DFT results

1. non-crystalline Ga2O3, O atom (bonded to 3 Ga at 1.86 to 1.91 Å) (the higher in coupling of 2 such), defect-free, quenched sample 2: HSE06 on r2SCAN geometries (remark: such values missed their lab check; a learned potential made the glass) quadrupole coupling C_Q of ¹⁷O 6.22 MHz
2. H-terminated Si0.5Ge0.5(100)-(2×1) (one H per dimer atom), reaction Ge-H* + Hf(NMe2)4 → Ge-Hf(NMe2)3* + HNMe2 (Hf(NMe2)4 = tetrakis(dimethylamido)hafnium), 1.22 nm² cell: rev-vdW-DF2//r2SCAN+rVV10 (remark: r2SCAN+rVV10 missed its lab check on barriers; one random arrangement of the alloy) activation barrier (from the adsorbed state) 0.25 eV, transition-state energy (relative to the separated reactants) -0.38 eV
3. Rh (Fm-3m, no. 225), vacancy-trapped carbon, C next to 5 Rh: PBEsol on rescaled r2SCAN geometries (remark: not checked against measurements) binding energy of interstitial C to the vacancy (positive if they attract, without zero-point energy) 0.56 eV, binding energy of interstitial C to the vacancy (positive if they attract, with zero-point energy from r2SCAN) 0.56 eV
4. nitrogen substituting for oxygen in amorphous indium zinc oxide with In:Zn = 1:2, at an O site originally bonded to Zn at 1.95 Å, Zn at 1.98 Å, In at 2.17 Å, In at 2.28 Å: hybrid DFT (HSE06) (remark: a learned potential made the glass; not checked against measurements, and a related check on crystals missed; a single hole may be bound too weakly; one site in one model) effective correlation energy U 0.46 eV
5. bare C54-TiSi2(001) slab, pyridine adsorbed, 1.57 nm² cell: RPBE//r2SCAN+rVV10 (remark: not checked against measurements; the slab has a lower form) molecular adsorption energy (negative if bound) -0.15 eV
6. interstitial H near the interface of HfO2 on In-terminated InP(001), 1.5 Å into the InP from interface 2, the lower cation-terminated (001) face of InP against HfO2, bonded to 1 P at charge +1, bonded to 1 P at charge -1: HISS (remark: one site in one model; one charge is only metastable; the same calculation in HSE06 missed its lab check) transition level above valence band of InP (+1/-1) 1.92 eV
7. gaseous RhI, name: rhodium monoiodide: PBE0-D3(BJ)//ωB97X-D3(BJ) (remark: not checked against measurements) adiabatic electron affinity 1.57 eV
8. gas-phase reaction Zr(NHtBu)4 → Zr(NH2)(NHtBu)3 + Me2C=CH2: ωB97M(2)//PBE0-D3(BJ) (remark: not checked against measurements) activation enthalpy at 298 K (one step) 280.6 kJ/mol
9. monoclinic HfO2 (P2_1/c, no. 14), oxygen-site arsenic, on the O site with 3 Hf neighbours at a mean 2.08 Å, net spin 1 μB at charge 0 and 0 μB at charge -1: r2SCAN + one-dimensional multiphonon theory with HSE06 coupling (remark: one charge is never the lowest (negative U); the host also self-traps holes; from an extrapolated curve; other routes probably dominate; such values missed their lab check badly, and real capture can be far faster) direct multiphonon capture cross-section at 300 K (hole capture at charge -1) 6.1e-24 cm²
10. anation of [Ru(H2O)6]³⁺ by C2H3N4⁻ in aqueous medium to yield [Ru(C2H4N4)(OH)(H2O)4]²⁺ and H2O, ligand, in any protonation state: 3-amino-1,2,4-triazole: r2SCAN-D4/SMD//B3LYP-D4 with no outer waters (remark: the same calculation in ωB97M-V/SMD missed its lab check; the method's mean absolute error on like measurements is 8.8 log units) log10 of the binding constant at 25 °C 35.8
11. InGaZnO4 (R3m) with Sn on 4% of the Ga sites (4.9×10²⁰ cm⁻³), crystal with Ga and Zn in separate layers, periodic array of neutral dopants, at the undoped r2SCAN lattice, no spin-orbit coupling: DFT (r2SCAN) (remark: the same calculation in HSE06 missed its lab check) computed change in the band gap (undoped host with as many electrons in jellium) -0.001 eV, rise of the absorption edge (undoped host with as many electrons in jellium) 0.795 eV, optical effective mass (undoped host with as many electrons in jellium) 0.354 m_e, unscreened plasma energy (undoped host with as many electrons in jellium) 1.38 eV
12. reaction CO2* → CO* + O* on Al/Ni-terminated NiAl(110) precovered with 4.3 CO per nm², 0.94 nm² cell: optB88-vdW//rev-vdW-DF2 (remark: not checked against measurements) reaction energy (each species adsorbed separately) -0.97 eV